DFT results

A Zr atom (bonded to 4 O) of gaseous tetramethoxozirconium (Zr(OMe)4) (isolated-molecule calculation) was studied in HSE06 ΔSCF on r²SCAN+rVV10 geometries (remark: its lab check passed, but lacked some of these elements; less sure for a transition metal in a compound), where its core-level Zr 3d5/2 binding-energy shift (relative to Zr bonded to 4 Cl in gaseous ZrCl4) equals -2.37 eV. Within HSE06 ΔSCF on r²SCAN+rVV10 geometries, a surface Zr atom (bonded to 8 O; 1.6 Å below the adsorbate-free surface's top heavy atom) beside reacted acetylacetone (enol) (split into C5H7O2 (on Zr) and H (on O)) on hydroxylated monoclinic ZrO2(-111) surface (4.5 bridging OH/nm²) (at a coverage of 0.75/nm²) (remark: its lab check passed, but had no case like this; other products may be lower; less sure for a transition metal in a compound) is found to have a core-level Zr 3d5/2 binding-energy shift (relative to the substrate's own line) of 0.35 eV. A surface Zr atom (bonded to 6 N; 2.3 Å below the surface's top heavy atom; one of 13 alike) of pristine ZrN(100) was studied in RPBE ΔSCF on r²SCAN+rVV10 geometries (remark: its lab check passed, but had no case like this), where its core-level Zr 3d5/2 binding-energy shift (relative to the substrate's own line) equals -0.15 eV. Within PBEsol ΔSCF on r²SCAN+rVV10 geometries, a Zr atom (bonded to 4 I) of gaseous zirconium tetraiodide (ZrI4) (isolated-molecule calculation) (remark: its lab check passed, but lacked some of these elements; less sure for a transition metal in a compound) is found to have a core-level Zr 3d5/2 binding-energy shift (relative to Zr bonded to 4 Cl in gaseous ZrCl4) of -1.23 eV. A Zr atom (bonded to 4 Cl, and to 2 Ir of the surface) of intact adsorbed ZrCl4 on adsorbate-free Ir(111) (at a coverage of 0.98/nm²) was studied in r²SCAN ΔSCF on r²SCAN+rVV10 geometries (remark: not checked against measurements; less sure for a transition metal in a compound), where its core-level Zr 3d5/2 binding-energy shift (relative to Zr bonded to 4 Cl in gaseous ZrCl4, after adding the adsorbate-free surface's work function) equals -3.33 eV, its initial-state part of the Zr 3d5/2 shift (relative to Zr bonded to 4 Cl in gaseous ZrCl4, after adding the adsorbate-free surface's work function) equals -0.44 eV and its final-state (screening) part of the Zr 3d5/2 shift (relative to Zr bonded to 4 Cl in gaseous ZrCl4, after adding the adsorbate-free surface's work function) equals -2.89 eV. Within PBEsol ΔSCF on r²SCAN+rVV10 geometries, a Zr atom (in C9H17N2Zr; bonded to 2 N and 5 C, and to 3 O of the surface) of the adsorbed product of the step O-H* + ZrCp(NMe2)3 → O-Zr(C5H5)(NMe2)2* + HNMe2 on hydroxylated α-Al2O3(0001), with 15.3 bridging OH per nm² (coverage 0.73 per nm²) (remark: not checked against measurements; the product may have lower forms; less sure for a transition metal in a compound) is found to have a core-level Zr 3d5/2 binding-energy shift (relative to Zr bonded to 3 N and 5 C in gaseous ZrCp(NMe2)3) of -0.40 eV. A Zr atom (in Cl2HOZr; bonded to O and 2 Cl, and to 2 O of the surface) of the adsorbed product of the step O-ZrCl3* + H2O → O-ZrCl2(OH)* + HCl (earlier: ZrCl4 binds at O-H and loses Cl as HCl) on hydroxylated α-cristobalite SiO2(101) (single silanols, 4.9 OH/nm²) (at a coverage of 0.61/nm²) was studied in HSE06 ΔSCF on r²SCAN+rVV10 geometries (remark: not checked against measurements; the product may have lower forms; less sure for a transition metal in a compound), where its core-level Zr 3d5/2 binding-energy shift (relative to Zr bonded to 4 Cl in gaseous ZrCl4) equals -1.37 eV. Within PBEsol ΔSCF on r²SCAN+rVV10 geometries, a Zr atom (in Cl3Zr; bonded to 3 Cl, and to 2 O of the surface) of the adsorbed product of the step O-H* + ZrCl4 → O-ZrCl3* + HCl on hydroxylated wurtzite ZnO(0001) with a bridging OH density of 5.6 × 10¹⁴ cm⁻² (at a coverage of 0.92/nm²) (remark: not checked against measurements; the slab has an unscreened polarization field; the product may have lower forms; less sure, as electrons probably drifted into a level that the hole pulls down; less sure for a transition metal in a compound) is found to have a core-level Zr 3d5/2 binding-energy shift (relative to Zr bonded to 4 Cl in gaseous ZrCl4) of -4.56 eV. A Zr atom (in C9H17N2Zr; bonded to 2 N and 5 C, and to O of the surface) of reacted ZrCp(NMe2)3 (split into C9H17N2Zr (on O and Zn) and C2H6N (on Ga)) on bare amorphous InGaZnO4 (coverage 0.86 per nm²) was studied in PBEsol ΔSCF on r²SCAN+rVV10 geometries (remark: not checked against measurements; one small patch, and a learned potential made the glass; other products may be lower; less sure, as electrons probably drifted into a level that the hole pulls down; less sure for a transition metal in a compound), where its core-level Zr 3d5/2 binding-energy shift (relative to Zr bonded to 3 N and 5 C in gaseous ZrCp(NMe2)3) equals 1.91 eV. Within r²SCAN ΔSCF on r²SCAN+rVV10 geometries, a Zr atom (bonded to 4 O) of gaseous tetraethoxozirconium (Zr(OEt)4) (isolated-molecule calculation) (remark: its lab check passed, but lacked some of these elements; less sure for a transition metal in a compound) is found to have a core-level Zr 3d5/2 binding-energy shift (relative to Zr bonded to 4 Cl in gaseous ZrCl4) of -2.63 eV, an initial-state part of the Zr 3d5/2 shift (relative to Zr bonded to 4 Cl in gaseous ZrCl4) of -2.82 eV and a final-state (screening) part of the Zr 3d5/2 shift (relative to Zr bonded to 4 Cl in gaseous ZrCl4) of 0.19 eV. A Zr atom (bonded to 4 Br) of gaseous zirconium tetrabromide (ZrBr4) (isolated-molecule calculation) was studied in HSE06 ΔSCF on r²SCAN+rVV10 geometries (remark: its lab check passed, but lacked some of these elements; less sure for a transition metal in a compound), where its core-level Zr 3d5/2 binding-energy shift (relative to Zr bonded to 4 Cl in gaseous ZrCl4) equals -0.57 eV. A Zr atom (bonded to 12 C) of gaseous bis(cyclopentadienyl)dimethylzirconium (ZrCp2Me2) (isolated-molecule calculation) was studied in HSE06 ΔSCF on r²SCAN+rVV10 geometries (remark: its lab check passed, but lacked some of these elements; less sure for a transition metal in a compound), where its core-level Zr 3d5/2 binding-energy shift (relative to Zr bonded to 4 Cl in gaseous ZrCl4) equals -3.76 eV. Within RPBE ΔSCF on r²SCAN+rVV10 geometries, a Zr atom (bonded to 3 N and 5 C, and to O of the surface) of intact adsorbed ZrCp(NMe2)3 on O-precovered Ru(0001) (0.25 ML, hcp sites, 2×2) (at a coverage of 0.99/nm²) (remark: not checked against measurements; less sure for a transition metal in a compound) is found to have a core-level Zr 3d5/2 binding-energy shift (relative to Zr bonded to 3 N and 5 C in gaseous ZrCp(NMe2)3, after adding the adsorbate-free surface's work function) of 0.23 eV. A Zr atom (bonded to 4 Cl, and to 2 N of the surface) of intact adsorbed ZrCl4 on bare AlN(10-10) (coverage 1.08 per nm²) was studied in PBEsol ΔSCF on r²SCAN+rVV10 geometries (remark: not checked against measurements; less sure, as electrons probably drifted into a level that the hole pulls down; less sure for a transition metal in a compound), where its core-level Zr 3d5/2 binding-energy shift (relative to Zr bonded to 4 Cl in gaseous ZrCl4) equals -2.10 eV. A Zr atom (bonded to 4 N, and to 3 Co of the surface) of intact adsorbed Zr(NEtMe)4 on bare CoSi2(111), ending in a Si-Co-Si trilayer (coverage 0.91 per nm²) was studied in r²SCAN ΔSCF on r²SCAN+rVV10 geometries (remark: not checked against measurements; less sure for a transition metal in a compound), where its core-level Zr 3d5/2 binding-energy shift (relative to Zr bonded to 4 N in gaseous Zr(NEtMe)4, after adding the adsorbate-free surface's work function) equals 0.64 eV, its initial-state part of the Zr 3d5/2 shift (relative to Zr bonded to 4 N in gaseous Zr(NEtMe)4, after adding the adsorbate-free surface's work function) equals 3.18 eV and its final-state (screening) part of the Zr 3d5/2 shift (relative to Zr bonded to 4 N in gaseous Zr(NEtMe)4, after adding the adsorbate-free surface's work function) equals -2.54 eV. A Zr atom (bonded to 4 N, and to 2 O of the surface) of intact adsorbed Zr(NMe2)4 on hydroxylated monoclinic HfO2(-111) surface (2.3 terminal OH/nm², 2.3 bridging OH/nm²) (at a coverage of 0.76/nm²) was studied in HSE06 ΔSCF on r²SCAN+rVV10 geometries (remark: not checked against measurements; at best metastable, as a reacted form is lower; less sure for a transition metal in a compound), where its core-level Zr 3d5/2 binding-energy shift (relative to Zr bonded to 4 N in gaseous Zr(NMe2)4) equals 0.85 eV.